Formula, Theory, Remark, Extra thickness [Å], Energy per cation relative to the crystalline oxide [eV]
amorphous SiO2/HfO2 with an oxide layer of 50% B and 50% Mg, r²SCAN, a learned potential made the glass, 1.83, 0.090
"(Al,Zr)Ox-inserted amorphous SiO2/HfO2 (inserted cations: 50% Al, 50% Zr)", r²SCAN, a learned potential made the glass, 2.31, 0.430
"(Ba,In)Ox-inserted amorphous SiO2/HfO2 (inserted cations: 75% Ba, 25% In)", r²SCAN, a learned potential made the glass, 2.93, -1.14
"(Ba,Dy)Ox-inserted amorphous SiO2/HfO2 (inserted cations: 75% Ba, 25% Dy)", r²SCAN, a learned potential made the glass, 2.96, -1.11
amorphous SiO2/HfO2 with an oxide layer of La, r²SCAN, a learned potential made the glass, 2.96, -0.531
"(V,Al)Ox-inserted amorphous SiO2/HfO2 (inserted cations: 75% V, 25% Al)", r²SCAN, a learned potential made the glass, 3.25, -0.051
"(Cs,Gd)Ox-inserted amorphous SiO2/HfO2 (inserted cations: 75% Cs, 25% Gd)", r²SCAN, a learned potential made the glass, 3.64, -1.34
amorphous SiO2/HfO2 with a dipole layer of Mg oxide, r²SCAN, a learned potential made the glass, 1.50, 0.069
amorphous SiO2/HfO2 with an oxide layer of 50% Be and 50% Mg, r²SCAN, a learned potential made the glass, 1.30, 0.289